First-principles data

Crystal  Symmetry  Case  Functional  Result
1T-platinum ditelluride  -  ε_biax = -1.6% in the (0001) plane  rSCAN  DOS within ~0.2 eV of E_F 0.365 states/eV per atom; Fermi-surface average of v_F 5.043 10⁵ m/s; strain energy E_s 6.140 meV/atom; mean in-plane stress (negative in compression) -2.368 GPa
MgLaPd₂Ge  I4̄m2  -  r2SCAN  DOS within ~0.2 eV of E_F 0.641 states/eV per atom; polarization-averaged intraband plasma energy 4.198 eV; in-plane Drude plasma frequency 4.682 eV; ħω_p,c 3.005 eV; directionally averaged resistivity–mean free path product 13.83 10⁻¹⁶ Ω m²; product of resistivity and electron mean free path in the ab plane 11.07 10⁻¹⁶ Ω m²
Ta2AlC MAX phase  P63/mmc  -  OFR2  DOS within ~0.2 eV of E_F 0.327 states/eV per atom
Zr₂CB  Pmma  -  HSE06  DOS within ~0.2 eV of E_F 0.326 states/eV per atom
Sc₂CSe  P6₃/mmc  -  mBEEF  DOS within ~0.2 eV of E_F 0.039 states/eV per atom
barium pernitride (BaN₂)  I4/mmm  -  HSE12  DOS within ~0.2 eV of E_F 0.404 states/eV per atom; Fermi-surface average of v_F 7.192 10⁵ m/s
Ti₃TaN  Pm3̄m  at the lattice parameters of Hf₃TaN  LDA  DOS within ~0.2 eV of E_F 0.680 states/eV per atom
In₂GaNSb₂  P3m1  +3% biaxial (112̄0) strain at constant perpendicular cell length  OFR2  DOS within ~0.2 eV of E_F 0.219 states/eV per atom